1. yttrium aluminum garnet (YAG), K in an interstitial position: hybrid DFT (HSE06) (remark: a lower state may be missing; a further charge may be stable; this method missed its lab check) maximum stable charge state 1 e, lowest stable charge state 0.00 e
2. amorphous Ga2O3, Ga atom (bonded to 4 O; 2.97 Å from the defect) at an O vacancy holding one H (charge +1; as H on metal; the missing O was bonded to 3 Ga; nearest metals Ga at 1.6 Å, Ga at 2.8 Å, Ga at 3.0 Å, Ga at 3.1 Å and Ga at 3.3 Å): DFT (r2SCAN) (remark: such values missed their lab check; a learned potential made the glass; the sign means little, as η is near 1) ⁷¹Ga C_Q 16.2 MHz, electric field gradient asymmetry parameter 0.94
3. reaction AlH2(N(CH3)3)* → AlH(N(CH3)3)* + H* on Al/Cu-terminated θ-CuAl2(101): harmonic transition-state theory on rev-vdW-DF2 (remark: this method missed its lab check on barriers) log10 of the forward rate constant in s⁻¹ at 200 °C 11.5, log10 of the forward rate constant in s⁻¹ at 300 °C 11.8, log10 of the forward rate constant in s⁻¹ at 400 °C 12.0, base-10 logarithm of the per-site reverse rate constant in s⁻¹ at 300 °C and unit coverages 10.0
4. baddeleyite (zirconia), substitutional C on the O site next to substitutional Y on the Zr site, charge state -1, at the O site coordinated by 4 Zr at 2.15–2.27 Å: DFT (r2SCAN) (remark: such values missed their lab check) initial-state O 1s BE shift vs. pristine bulk (one atom, 2.3 Å from defect center) -0.41 eV, initial-state O 1s BE shift vs. pristine bulk (one atom, 2.4 Å from defect center) -0.24 eV, oxygen 1s initial-state core-level shift (CLS) in binding energy with respect to the pristine crystal, for the one atom with the lower value among 2 inequivalent types 2.7 Å from the center of the defect -0.46 eV, initial-state ΔE_B(O 1s) w.r.t. perfect crystal (one atom at r = 2.7 Å from defect center, higher-valued of 2 site types at this r) 1.18 eV, initial-state O 1s BE shift vs. pristine bulk (one atom, 2.9 Å from defect center) -0.41 eV, oxygen 1s initial-state core-level shift (CLS) in binding energy with respect to the pristine crystal, for the one atom with the lower value among 2 inequivalent types 3.1 Å from the center of the defect -0.59 eV
5. amorphous mixed oxide of indium, gallium and zinc in the atomic proportions 2:1:2, O atom (bonded to 1 In and 2 Ga at 1.83 to 2.18 Å), pristine, quenched model 5: DFT (r2SCAN) (remark: such values missed their lab check; a learned potential made the glass) C_Q(¹⁷O) 5.03 MHz, electric field gradient asymmetry parameter 0.56
6. polar Pca2₁ phase of HfO2 with 12.5 cat.% Ti, uniform switching with polar-spacer interchange, (111) film, ε_biax = -2%, one quasirandom Hf28Ti4O64 cell: DFT (PBEsol) (remark: the same calculation in r2SCAN+rVV10 missed its lab check; real films switch at far lower fields) intrinsic coercive field from the maximum slope of the switching path, forward 10.3 MV/cm, backward intrinsic coercive field (maximum-slope estimate from the switching path) 10.6 MV/cm
7. a-Ga-Zn-O (cation ratio Ga:Zn = 1:5), O atom (bonded to 1 Ga and 2 Zn; 1.76 Å from the defect) at interstitial H (charge +1; as a hydroxyl; nearest metals Zn at 2.4 Å, Ga at 2.5 Å, Zn at 2.6 Å, Zn at 2.6 Å and Zn at 2.8 Å): DFT (r2SCAN) (remark: such values missed their lab check; a learned potential made the glass; includes a lasting rearrangement of the glass) C_Q(¹⁷O) 3.82 MHz, electric field gradient asymmetry parameter 0.26
8. AlN (wurtzite), Ca content 16.7% and Si content 16.7% of cation sites, (0001) thin film, in-plane biaxial strain -1%, one Al32Ca8Si8N48 quasirandom supercell, homogeneous ferroelectric switching along the path through the planar h-BN-like configuration: DFT (r2SCAN) (remark: the same calculation in r2SCAN+rVV10 missed its lab check; real films switch at far lower fields) intrinsic coercive field from the maximum slope of the switching path, forward 53.2 MV/cm, backward intrinsic coercive field (maximum-slope estimate from the switching path) 55.5 MV/cm
9. bimolecular gas-phase exchange SnCl2 + SiF4 → SnClF + SiClF3: CCSD(T)//ωB97X-D3(BJ) (remark: not checked against measurements; its basis overbinds saddles with such heavy atoms, so the barrier is probably too low) ΔH_TS (298 K, singlet, step 2 of 2, vs. separated reactants) 71.4 kJ/mol
10. alpha-cristobalite SiO2 (101) surface carrying 4.9 × 10¹⁴ single silanols/cm², band of the rock of CH2 bonded to C and O (mixed with the bend of OH bonded to C and Hf; skeletal bend at OH bonded to C and Hf; the 3rd highest in wavenumber of 3 such; one mode per cell) at the reacting site after the step O-HfCl3* + glycol → O-HfCl2(OCH2CH2OH)* + HCl (earlier: HfCl4 binds at O-H and loses Cl as HCl), 1.6 nm² per periodic cell: DFT (PBEsol) (remark: not checked against measurements; another conformer than in r2SCAN+rVV10; the product may have lower forms) infrared intensity I_⊥ (per cell, field perpendicular to the surface plane) 0.2 km/mol
11. a-Ga-Zn-O (cation ratio Ga:Zn = 1:1), O atom (bonded to 1 Ga and 2 Zn; 2.82 Å from the defect) at an O vacancy holding one H (charge -1; as H on metal; the missing O was bonded to 2 Ga and 2 Zn; nearest metals Ga at 1.7 Å, Zn at 2.1 Å, Ga at 2.3 Å, Zn at 2.4 Å and Zn at 2.8 Å): DFT (r2SCAN) (remark: not checked against measurements; a learned potential made the glass; it may ionize in a larger cell; metals trap two of the electrons; without the cell's charged background, about 0.2 eV higher per unit of positive charge; with the core hole its sign may differ) initial-state chemical shift of the O 1s binding energy from its mean in the defect-free film -0.67 eV, initial-state ΔBE(O 1s) vs. the same atom without the defect -0.07 eV
12. clean InAs(110) slab, etch step (*As)(*AsCl)(*Cl)2InCl → the surface without it + InCl3(g) (InCl3 leaving; once the site has reacted with 3 Cl2), 1.57 nm² slab cell: RPBE//r2SCAN+rVV10 (remark: not checked against measurements; the saddle covers only part of the step) activation energy 0.25 eV, overall activation energy with desorption included, taken as the largest climb from any state to a later one 0.32 eV
13. bulk GaN (P63mc) in which phosphorus occupies 6.25% of the nitrogen positions (impurity density 2.7×10²¹ cm⁻³), neutral dopants in a periodic supercell, undoped r2SCAN lattice parameters, without SOC: TASK on r2SCAN geometries (remark: not checked against measurements) CBM shift upon doping, with host-core alignment 0.074 eV, Bloch spectral weight of the CB edge 87 %, P character of the CBM 1.1 %
14. O-deficient antipolar orthorhombic (Pbca) ZrO2 with 1.56% of the O sites vacant, uncompensated, pseudomorphic to the polar phase's (001) plane biaxially strained by -2%, adopting its own minimum-energy orientation, Zr32O63 cell: r2SCAN+rVV10 crystal volume per cation-sublattice site 33.71 Å³, (σ_xx + σ_yy)/2 with z along the plane normal, tensile positive 1.0 GPa
15. ferroelectric orthorhombic hafnium oxide, substitutional La on the Hf site next to substitutional Si on the Hf site, charge 0, spin 1/2, about C1 symmetry, nucleus: Hf with 7 O at 2.05 to 2.23 Å, 2.23 Å from the atom with the most spin: DD-PBE0 on HSE06 geometries (remark: a lower, rearranged state exists; the electron may be partly the host's own; the isotropic part lacks core polarization) ¹⁷⁷Hf isotropic hyperfine parameter a_iso -16.9 MHz, ¹⁷⁷Hf anisotropic hyperfine parameter b (A∥ = a + 2b) -0.59 MHz
16. Al adatom (single, isolated) on monolayer h-BN: r2SCAN+rVV10 (remark: this method missed its lab check on metal adatoms) energy change on adsorbing an isolated atom on the surface (negative if bound) -0.297 eV
17. unbroken Si-O bond near the SiO2-on-4H-SiC(11-20) interface, 0.2 Å into the 4H-SiC from interface 1, total charge 0, reaction: Si-O + H2 → Si-H + H-O: DFT (r2SCAN) (remark: one path at one site in one model; not checked against measurements) forward reaction barrier 3.24 eV, back-reaction barrier, E_b,rev 1.45 eV, ΔE = E_final − E_initial 1.80 eV
18. a-In-Ga-O (cation ratio In:Ga = 2:1), O atom (bonded to 2 In and 2 Ga; 2.89 Å from the defect) at an O vacancy (charge +2; the missing O was bonded to 3 In and 1 Ga; nearest metals In at 2.3 Å, Ga at 2.4 Å, In at 2.5 Å, In at 3.2 Å and Ga at 3.5 Å): LAK on r2SCAN geometries (remark: such values missed their lab check; a learned potential made the glass) C_Q(¹⁷O) -5.63 MHz
19. tetragonal (P42/nmc) HfO2 with Al on 12.5% of the cation sites, Si on 6.25% of the cation sites and compensating vacancies on 3.12% of the O sites, stress-free, one quasi-random Hf26Al4Si2O62 cell: r2SCAN+rVV10 (remark: this method missed its lab check; the tetragonal cell is distorted, and is tetragonal only on average) ΔE relative to the polar Pca2_1 phase -88.6 meV per formula unit
20. sphalerite-structure GaN:(Sr,Si) with 4.17 at.% Sr and 4.17 at.% Si relative to all cations, fully relaxed, single Ga44Sr2Si2N48 SQS: HSE06 on r2SCAN+rVV10 geometries (remark: not checked against measurements) valence band top measured from that of the wurtzite phase, using anion alignment 0.49 eV, conduction-band offset relative to the wurtzite phase, aligned at the anions -0.17 eV
21. elementary step SiH3N(CH3)2* → SiH2N(CH3)2* + H* on the Co/Si-terminated CoSi(100) surface precovered by 3.2 Me-amd nm⁻², 1.56 nm² cell, Me-amd: N,N'-dimethylacetamidinate: RPBE//rev-vdW-DF2 (remark: the layer has a lower arrangement that the search missed; any barrier to entering the layer is left out) transition-state energy relative to the gas-phase reactant 1.58 eV
22. H interstitial in an amorphous In-Zn mixed oxide (In:Zn = 1:2 by moles of metal), sample average, E_F set to the CBM, μ = ½E(H2): hybrid DFT (HSE06) (remark: a learned potential made the glass; the activation energy is too high, to judge by measurements) ΔE_f(min) + ΔE_m(long-range) for charge state +1 -0.03 eV
23. (111)Si/Si3N4 structure, N atom (bonded to 3 Si at 1.76 to 1.80 Å; 5.1 Å from the defect's centre; 2.9 Å into the amorphous Si3N4 from the other interface) at an N vacancy (charge 0; spin moment 1 μB; 4.2 Å into the amorphous Si3N4 from the interface) in a stack: hybrid DFT (HSE06) (remark: one small model of the interface; atoms move off their sites) IAO atomic charge of nitrogen in the electronic ground state -1.07 e
24. a 2-atom Ta cluster on bare β-Si3N4(0001), lowest form found, unreacted with the surface: HSE06+D3(BJ)//r2SCAN+rVV10 (remark: the same calculation in r2SCAN+rVV10 missed its lab check; the intact adatom is only metastable; the surface is metastable, as it has a lower form; the flat form isn't level) energy gain per atom on clustering of isolated adatoms (positive if clustering is favourable) -0.56 eV, dissociation energy for loss of one atom as an isolated adatom -1.11 eV
25. the first intermediate in the aqueous cleavage of the Si-N bond of Si(NH2)2(OH)-NHSiH3 (a cluster model of silicon nitride) by HF2⁻, 2 further explicit waters, etchant at 1 mol/L, associative path; at this point: adduct: ωB97M-V/SMD//B3LYP-D4 Wiberg index of the scissile Si–N bond to the leaving group 0.75, intrinsic atomic orbital partial charge on the central silicon atom 1.81 e, charge of the departing N atom in the intrinsic atomic orbital basis -1.19 e, Si-F Wiberg bond order (new bond) 0.47
26. Mg5/Rh(111), energetically best arrangement flat on the substrate: DFT (PBEsol) minimum Mg–Mg distance within the cluster 3.05 Å, minimum distance to surface Rh atoms 2.49 Å, Q_Bader of the cluster 5.32 e, Hirshfeld-partitioned net spin moment on the supported cluster 0.0 μB, cluster–substrate binding energy excluding the relaxation of the detached cluster (positive = bound) 11.79 eV
27. gas-phase oxidative addition Rh(acac)(cod) + CH4 → RhH(acac)(CH3)(cod), acac: acetylacetonate, cod: 1,5-cyclooctadiene: ωB97X-D3(BJ) Hirshfeld partial charge on the Rh atom of the first reactant 0.34 e, second reactant's reacting C–H bond length 1.10 Å, MBO(C–H) for the reacting bond in the second reactant 1.00, Hirshfeld charge of the carbon atom in the second reactant -0.17 e
28. AlIr (No. 221), Nb diffusing by the vacancy mechanism, substitutional on the Ir site, paired with V_Ir: RPBE on r2SCAN geometries (remark: the same calculation in r2SCAN missed its lab check; an upper bound) Q at fixed vacancy concentration 4.41 eV
29. bare Ti(0001), Cl atom (bonded to 3 Ti of the surface; one of 2 alike) of reacted HfCl4 (split into Cl2Hf (on Ti) and 2 × Cl (on Ti)), coverage 0.84 per nm²: PBEsol ΔSCF on r2SCAN+rVV10 geometries (remark: its lab check passed, but had no case like this; other products may be lower) E_B(Cl 2p3/2) (E_F = 0, calibrated to one experimental line) 199.62 eV
30. ZnMgO2 (No. 26), substitutional Pt on the Mg site, ordered phase of the alloy: DD-RSH-CAM luminescence band width at 300 K for capture of a hole by the defect with charge 0 0.65 eV
31. diamond cubic silicon (No. 227), substitutional Au dopant next to a substitutional Bi dopant, charge +1, spin 3/2, about C3v symmetry, nucleus: Bi with 3 Si at 2.62 Å and 1 Au at 2.75 Å, part of the defect, 2.75 Å from the atom with the most spin: r2SCAN on HSE06 geometries (remark: the ground state is unsure) Voronoi atomic spin population ρ 0.194 electrons
32. a-In-Ga-O (cation ratio In:Ga = 1:2), In atom (bonded to 6 O; to 5 O without the defect; 2.84 Å from the defect) at interstitial H (charge -1; as a hydroxyl; nearest metals Ga at 2.3 Å, In at 2.5 Å, In at 2.5 Å, In at 2.8 Å and Ga at 3.1 Å): DFT (r2SCAN) (remark: not checked against measurements; a learned potential made the glass; metals trap two of the electrons, and in HSE06 such forms are almost never as stable as charge +1; includes a lasting rearrangement of the glass; without the cell's charged background, about 0.2 eV higher per unit of positive charge; with the core hole its sign may differ) initial-state chemical shift of the In 1s binding energy from its mean in the defect-free film -0.09 eV, initial-state ΔBE(In 1s) vs. the same atom without the defect -0.31 eV